{"compound": "trigonal MnCl₂", "space_group": "P3̄m1, No. 164", "method": "DFT-HSE06", "calculated direct band gap [eV]": 5.27}
{"compound": "tetragonal SrCuSF", "space_group": "P4/nmm, No. 129", "method": "DFT-r2SCAN", "formation energy per atom [eV/atom]": -2.3}
{"compound": "orthorhombic CsSmZnTe₃", "space_group": "Cmcm, No. 63", "method": "HSE06+D3", "formation energy per atom [eV/atom]": -1.3}
{"compound": "MnOs3", "space_group": "Pmmm", "method": "DFT-r2SCAN", "shear elastic modulus [GPa]": 202, "elastic modulus [GPa]": 501}
{"compound": "cubic W₂₄Mo₇Ge", "space_group": "Fm3̄m, No. 225", "method": "DFT-r2SCAN", "magnetic moment per atom [μB per atom]": 0.0}
{"compound": "ZrTi2O6", "space_group": "Pbcn", "method": "DFT-HSE06", "calculated direct band gap [eV]": 4.87, "calculated band gap with SOC [eV]": 4.85}
{"compound": "CsSCN", "space_group": "Pnma", "method": "r²SCAN+rVV10", "shear elastic modulus [GPa]": 6, "elastic modulus [GPa]": 16}
{"compound": "Cu2TiSe3", "space_group": "C2/m", "system": "interstitial H", "method": "r²SCAN+rVV10, against HSE06's band edges", "depth of the deepest CTL from the closest band edge [eV]": 0.16, "donor CTL below the CB minimum [eV]": 0.16, "acceptor ionization energy [eV]": 0.62, "formation energy of H_i⁺ at the VBM [eV]": 1.30}
{"compound": "rhombohedral NiGe(BO₃)₂ (101̄4)", "space_group": "R3̄, No. 148", "method": "r²SCAN+U", "surface energy γ [J/m2]": 1.0}
{"compound": "orthorhombic TlVO₃ (110)", "space_group": "Pbcm, No. 57", "method": "r²SCAN+rVV10", "surface energy γ [J/m2]": 0.4}
{"compound": "orthorhombic HgInGaO₄", "space_group": "Imma, No. 74", "method": "DFT-HSE06", "calculated direct band gap [eV]": 1.78}
{"compound": "triclinic AgCu₃In₄Te₈", "space_group": "P1, No. 1", "method": "HSE06 with spin-orbit coupling", "decrease in the HSE06 bandgap on including SOC [eV]": 0.25}
{"compound": "cubic HfRh₃B (100)", "space_group": "Pm3̄m, No. 221", "method": "DFT-r2SCAN", "vacuum work function [eV]": 4.1}
{"compound": "CaAs2P", "space_group": "P-1", "method": "r²SCAN+rVV10", "magnetic moment per atom [μB per atom]": 0.0}
{"compound": "BaZn2As2", "space_group": "P-3m1", "method": "HSE06 with spin-orbit coupling", "offset of the lowest direct bandgap above the fundamental bandgap (HSE06 hybrid functional with spin–orbit interaction) [eV]": 0.09, "decrease in the HSE06 bandgap on including SOC [eV]": 0.11}
{"compound": "hexagonal LaNiIn", "space_group": "P6̄2m, No. 189", "method": "r²SCAN+rVV10", "formation energy per atom [eV/atom]": -0.5}
{"compound": "tetragonal ordered Mg₀.₇₅Zn₀.₂₅Te", "space_group": "I4̄2m, No. 121", "method": "r²SCAN+rVV10", "hydrogenic donor binding energy [meV]": 43.6, "orbit radius of a donor electron in the hydrogenic model [Å]": 20.9, "static dielectric constant for point-charge screening": 7.9}
{"compound": "monoclinic Zr₆Si₂O₁₅", "space_group": "Cm, No. 8", "system": "compare: elements", "method": "DFT-PBEsol", "volume calculated with the PBEsol functional [Å3/atom]": 11.02, "E_f (PBEsol) [eV/atom]": -3.227}
{"compound": "triclinic Ni₂SbAsO₆ (011)", "space_group": "P1̄, No. 2", "method": "r²SCAN+U+rVV10", "surface energy γ [J/m2]": 0.9}
{"compound": "α-Sr₂VO₄", "method": "r²SCANh", "magnetic moment per atom [μB per atom]": 0.0}
{"compound": "rhombohedral ordered MgSe₀.₇₅S₀.₂₅", "space_group": "R3m, No. 160", "system": "P_{Se} defect", "method": "the study of a defect (r²SCAN+rVV10, against HSE06's band edges)", "defect formation energy for a midgap Fermi level, minimized over the allowed atomic chemical potentials [eV]": 1.25}
{"compound": "monoclinic ordered Sr₀.₅Ca₀.₅N", "space_group": "C2/m, No. 12", "method": "DFT-r2SCAN", "shear elastic modulus [GPa]": 33, "elastic modulus [GPa]": 83}
{"compound": "Ta4NbSi3", "space_group": "I4/mcm", "method": "DFT-r2SCAN", "compression modulus [GPa]": 220}
{"compound": "CaLa2SnN", "space_group": "P4/mmm", "system": "(001) surface", "method": "r²SCAN+rVV10", "surface energy γ [J/m2]": 1.0}
{"compound": "orthorhombic ZrCuSi", "space_group": "Pnma, No. 62", "method": "DFT-r2SCAN", "compression modulus [GPa]": 156}
{"compound": "cubic NiAlSi (111)", "space_group": "F4̄3m, No. 216", "method": "the study of adsorption in the RPA (on RPBE's orbitals and structures)", "RPA energy of atop CO relative to its most stable non-atop site [eV]": -0.41}
{"compound": "tetragonal LaGa₆", "space_group": "P4/nbm, No. 125", "method": "DFT-r2SCAN", "magnetic moment per atom [μB per atom]": 0.0}
{"compound": "monoclinic CuHg₂InSe₄", "space_group": "Cm, No. 8", "system": "Hᵢ defect", "method": "r²SCAN+rVV10, against HSE06's band edges", "formation energy of H_i⁺ at the VBM [eV]": 0.89}
{"compound": "La2SbTe3", "space_group": "P4/nmm", "method": "r²SCAN+rVV10", "average volume per atom [Å3/atom]": 31}
{"compound": "tetragonal Co₄Pd₅ (211)", "space_group": "I4/mmm, No. 139", "method": "DFT-r2SCAN", "vacuum work function [eV]": 4.5}
{"compound": "trigonal Ba₄PtTi₃O₁₂", "space_group": "P3m1, No. 156", "method": "DFT-r2SCAN", "average volume per atom [Å3/atom]": 13}
{"compound": "orthorhombic Ta₃AlC", "space_group": "Cmcm, No. 63", "method": "DFT-PBEsol", "density [g/cm3]": 13.24, "energy above the convex hull of competing phases [meV/atom]": 25, "Fermi-level density of states [per eV per atom]": 0.38}